Within r2SCAN+rVV10, a vacuum-separated Hf<sub>0.5</sub>Zr<sub>0.5</sub>O<sub>2</sub> (101) slab containing 7 cation planes and constructed from the nonpolar orthorhombic structure (space group Pbcn) (indexed with a = 4.9 Å, b = 5.7 Å, c = 5.2 Å, alternating Hf/Zr layers, no adsorbates) (remark: not checked against measurements) is found to have a surface stress component parallel to the 5.69 Å lattice vector (positive = tensile) of 2.85 N/m, a surface stress f<sub>⊥</sub> (perpendicular to the 5.69 Å cell edge, positive for tension) of 5.75 N/m and an absolute value of the shear surface stress τ<sub>xy</sub> with x parallel to the 5.69 Å lattice vector of 0.00 N/m.